Calculated properties

| compound | space group | system | functional | average outward displacement of the defect's nearest neighbors [Å] | max. displacement of host atoms [Å] |
|---|---|---|---|---|---|
| TiNi2Si6 | P-3m1 | neutral missing Ni atom, 36-atom host supercell | r²SCAN | -0.079 | 0.273 |
| BaSn2Te3 | Pmc2_1 | neutral missing Ba atom, 24-atom host supercell | r²SCAN | -0.005 | 0.260 |
| Ba2NiAuAs2 | P-6m2 | neutral missing As atom (next to 3 Ni), 24-atom host supercell | r²SCAN | 0.637 | 0.637 |
| IrNiGe2Si2 | R-3m | neutral Si antisite on the Ir site, 24-atom host supercell | r²SCAN | 0.038 | 0.126 |